Calculated properties

| Formula | Symmetry | Method | Result |
|---|---|---|---|
| BaMg5Ga3 | Cmcm | r2SCAN meta-GGA | Mg–Ga nearest-neighbor distance 2.73 Å; Ba–Ga nearest-neighbor distance 3.59 Å |
| BAsO3 | P-1 | r²SCAN+rVV10 | conduction-band effective mass 1.60 mₑ |
| Ta2V3Fe | R-3m | r2SCAN meta-GGA | electric field gradient (EFG) Vzz at tantalum nuclei -7.42 ×10²¹ V/m²; asymmetry parameter η of the Ta EFG tensor 0.00; magnitude of e²qQ/h at the Ta site 569 MHz; highest pure quadrupole resonance frequency of tantalum 122 MHz; electric field gradient (EFG) Vzz at vanadium nuclei -1.32 ×10²¹ V/m²; asymmetry parameter η of the V EFG tensor 0.41 |
| BaBAsS4 | Pnma | r²SCAN+rVV10 | number of electrons in occupied 3p states per S atom 4.7; occupied S 3p band centre relative to the VBM -2.23 eV |
| C35H24Cu2N2O14 | P-1 | r²SCAN+rVV10 | electric field gradient (EFG) Vzz at nitrogen nuclei -8.93 ×10²¹ V/m²; asymmetry parameter η of the N EFG tensor 0.43; magnitude of e²qQ/h at the N site 4.41 MHz; highest pure quadrupole resonance frequency of nitrogen 3.78 MHz; electric field gradient (EFG) Vzz at copper nuclei -18.6 ×10²¹ V/m²; asymmetry parameter η of the Cu EFG tensor 0.04 |
| Zn(BH4)2 | I4122 | r2SCAN meta-GGA | basal-plane hole effective mass 1.5 mₑ; mh* (∥ c) 1.5 mₑ |
| BiCd2HfO6 | R3 | r2SCAN meta-GGA | number of electrons in occupied 5d states per Hf atom 1.7; occupied Hf 5d band center relative to the Fermi level -4.25 eV; number of electrons in occupied 2p states per O atom 5.1; occupied O 2p band center relative to the Fermi level -3.25 eV |
| NaAgPb2I6 | R3 | r²SCAN+rVV10 | ΔE_hull 36 meV atom⁻¹; cohesion energy 2.67 eV per atom; mass density 5.62 g/cm³; energy of formation including the spin-orbit interaction -0.693 eV per atom |
| Y2GaGe | Amm2 | r2SCAN meta-GGA | number of electrons in occupied 4s states per Ge atom 1.3; occupied Ge 4s band center relative to the Fermi level -8.66 eV; number of electrons in occupied 4p states per Ge atom 3.0; occupied Ge 4p band center relative to the Fermi level -2.53 eV |
| InIr4Te8 | F-43m | r²SCAN+rVV10 | R(450 nm) 38 %; R(550 nm) 38 %; R(633 nm) 40 %; R(650 nm) 39 % |
| Ca5MnN5 | Pbcm | r2SCAN meta-GGA | electric field gradient (EFG) Vzz at manganese nuclei -0.77 ×10²¹ V/m²; asymmetry parameter η of the Mn EFG tensor 0.59; magnitude of e²qQ/h at the Mn site 6.11 MHz; highest pure quadrupole resonance frequency of manganese 1.73 MHz |
| LaCrFeP2 | I-4m2 | r2SCAN meta-GGA | DOS at EF 0.28 per eV per atom |
| BaAg2O2 | I41/amd | GW (G0W0 from r²SCAN) | calculated bandgap 3.27 eV |
| NaAlOS | Pmc21 | r²SCAN shifted to the HSE06 gap | zero-frequency electronic refractive index 1.79; optical permittivity ε_opt 3.19; index of refraction at 589 nm 1.82; optical anisotropy Δn in the long-wavelength limit 0.132; Δn at 589 nm 0.148; Abbe number 32 |
| Al2(AsO4)(OH)3 | C2/m | r2SCAN meta-GGA | number of electrons in occupied 3p states per Al atom 0.7; occupied Al 3p band centre relative to the VBM -3.87 eV; number of electrons in occupied 1s states per H atom 0.3; occupied H 1s band centre relative to the VBM -5.94 eV; number of electrons in occupied 4s states per As atom 0.5; occupied As 4s band centre relative to the VBM -8.73 eV |
| C2H6Zn | P21/c | r²SCAN+rVV10 shifted to the HSE06 gap | zero-frequency electronic refractive index 1.70; optical permittivity ε_opt 2.90; index of refraction at 589 nm 1.73; optical anisotropy Δn in the long-wavelength limit 0.087; Δn at 589 nm 0.098; Abbe number 34 |